DFT results

1. YSb2 (P4/nmm, #129): HSEsol mean atomic volume 26.5 A^3/atom
2. ordered W0.5Mo0.5S0.5Te1.25Se0.25 (Cm, #8), -1.5% biaxial strain in the (001) plane: CHGNet 0.3.0+D3(BJ) (machine-learned potential) mean atomic volume 21.7 A^3/atom
3. Ti6AgIn (Pm-3, #200), at 1.5 GPa: r²SCAN unit-cell edge length a 5.152 Å, crystal density 6.192 g/cm^3, average distance from each atom to its closest neighbor 2.615 Å, average distance from the Ag site to its 12 nearest neighbors 2.869 Å
4. SnZn2SeS2 (C2/m, #12), on the lattice of SnNi2SeS2: GGA-PBEsol DOS near E_F (about ±0.4 eV) 0.182 states/eV per atom
5. In2Al2PAs3 (Cmm2), -3% biaxial strain in the (001) plane: PBEsol+D3(BJ) theoretical minimum vertical band gap 0.903 eV
6. ordered La3In0.75Al0.25 (P4/mmm, #123): r²SCAN ΔE_f -0.35 eV per atom
7. Zr4NO (P-42_1m, #113): r²SCAN crystal density 6.799 g/cm^3, average distance from each atom to its closest neighbor 2.243 Å
8. PbZn3S2Se2 (Cmm2, #35): HSE theoretical minimum vertical band gap 2.548 eV, directionally averaged hole effective mass (harmonic mean) 0.722 m₀